Computed values

Crystal & Symmetry & Functional & Remark & Result \\
\hline
monoclinic Co2Sr2O5 & Cm & r2SCAN+U shifted to the HSE06 gap & - & absorption threshold for vertical transitions at α = 1 μm⁻¹ 3.56 eV; calculated energy difference ΔE (absorption onset minus band gap) 0.14 eV; absorption threshold for vertical transitions at α = 10 μm⁻¹ 3.75 eV; coefficient of direct absorption for 589 nm light 0.00 per μm; theoretical maximum power conversion efficiency of a 0.5 μm thick solar cell from direct absorption 0.9 % \\
orthorhombic TaHfAs & Pnma & r²SCAN & - & formation energy from the elements -0.80 eV per atom \\
Rb2SrAs2O7 & C2/c & r2SCAN shifted to the HSE06 gap & - & absorption threshold for vertical transitions at α = 1 μm⁻¹ 6.16 eV; calculated energy difference ΔE (absorption onset minus band gap) 0.58 eV; absorption threshold for vertical transitions at α = 10 μm⁻¹ 6.81 eV; coefficient of direct absorption for 589 nm light 0.00 per μm; theoretical maximum power conversion efficiency of a 0.5 μm thick solar cell from direct absorption 0.0 % \\
InSnSb & R3m & HSE & - & calculated band gap Eg 0.00 eV \\
monoclinic Na2ZnFeP2O8 & P21/c & r2SCAN+U & - & average volume per atom 10.9 Å³/atom \\
cubic Ag3Pd & Pm-3m & r²SCAN & metallic, and in good metals electrons carry most of the heat & electronic contribution to the thermal conductivity at 300 K (Wiedemann–Franz law) 340 W/m-K; B/G ratio 3.63; longitudinal wave velocity 3.92 km/s; shear-wave speed cs 1.76 km/s; vm 1.98 km/s; θ_Debye 232 K; κph,min 0.64 W/m-K \\
tetragonal CdAg2O4 & I41/amd & r²SCAN & - & average volume per atom 14.4 Å³/atom \\
C12H18N4O2 & C2/c & r2SCAN+rVV10 shifted to the HSE06 gap & - & b-axis refractive index at 589 nm 1.61; refractive index n at 589 nm for polarisation normal to (100) 1.75; refractive index nc at 589 nm 1.88 \\
tetragonal Pd4Zr2HfSb4 & I-42m & r2SCAN shifted to the HSE06 gap & - & calculated energy difference ΔE (absorption onset minus band gap) 0.70 eV; absorption threshold for vertical transitions at α = 10 μm⁻¹ 1.68 eV; coefficient of direct absorption for 589 nm light 34 per μm; theoretical maximum power conversion efficiency of a 0.5 μm thick solar cell from direct absorption 13.5 % \\
trigonal Zn6PdCa2 & P-3m1 & r²SCAN & - & unscreened plasma frequency 5.02 eV; root-mean-square Fermi velocity 6.70 ×10⁵ m/s; resistivity–mean free path product (ρλ) 14.1 ×10⁻¹⁶ Ω m²; lowest Drude plasma frequency 4.57 eV; maximum plasma frequency 5.23 eV; ρλ along the most favorable axis 13.2 ×10⁻¹⁶ Ω m² \\
monoclinic Pd4La3Si2 & C2/m & r²SCAN & - & free-carrier plasma energy without interband screening 2.95 eV; lowest bare plasma energy over all polarisations 2.19 eV; lowest-energy plasmon 12.01 eV; plasmonic quality factor −ε1/ε2 at 633 nm 0.03; solar absorptance at zero transmittance 47 %; fraction of daylight transmitted by a 10-nm-thick film 35 % \\
Y2CuGe4 & Amm2 & r²SCAN & - & L* value 79; CIELAB a* (+ red, − green) -1; CIELAB b* 4; C* 4 \\
RbK2NpO5 & Immm & r²SCAN & - & average Bader volume per Rb atom 26.6 Å3; average Bader volume per K atom 20.1 Å3; average Bader volume per Np atom 13.0 Å3; average Bader volume per O atom 16.9 Å3 \\
monoclinic Fe3Ba8N8 & C2/m & r²SCAN & - & D(EF) 0.17 per eV per atom \\
orthorhombic C8H4BrNO3 & Pna21 & r2SCAN+rVV10 & - & average volume per atom 11.0 Å³/atom \\
orthorhombic Ru4Ti3Sc & Pmmm & r²SCAN & - & elastic stiffness constant C44 145 GPa; elastic stiffness constant C55 82.4 GPa; elastic stiffness constant C66 82.4 GPa \\